Calculated properties

When Al2GeSe [I-42d] is calculated with HSE06 hybrid DFT, the me* is 0.33 mₑ.
When C6H18B3Cl6N3Pb3 [R3c] is calculated with HSE06+D3(BJ), the me* is 1.03 mₑ.
When ScNbO4 [Cmmm] (-0.8% uniaxial strain along [100]) is calculated with DFT (PBEsol), the me* is 0.83 mₑ.
When KRhS2 [R3m] is calculated with HSE06 hybrid DFT, the me* is 0.42 mₑ.
We ran rev-vdW-DF2 on HfZrPtS6 [P3m1] and found that its me* is 0.59 mₑ.
We ran DFT-LDA on C2H8N6NiS2 [P21/c] and found that its me* is 2.35 mₑ.
When MgTa2O6 [P42/mnm] (-4.5% biaxial strain in the (001) plane) is calculated with HSE06 hybrid DFT, the me* is 1.25 mₑ.
When AlB6As7 [R3] is calculated with r2SCAN meta-GGA, the me* is 0.31 mₑ.
When Ga2ScB3N6 [P-62m] (lattice fixed to that of Ga2AlB3N6) is calculated with rev-vdW-DF2 (remark: doubtful), the me* is 0.67 mₑ.
We ran HSE06 hybrid DFT on Nb2SbO7F [Cmmm] ((001)-plane biaxial strain: +3%) and found that its me* is 0.31 mₑ.
When beta-PbO [Pbcm] is calculated with v2-sregTM, the me* is 0.34 mₑ.
We ran r2SCAN meta-GGA on PbV2O6 [P-31m] (remark: doubtful) and found that its me* is 2.05 mₑ.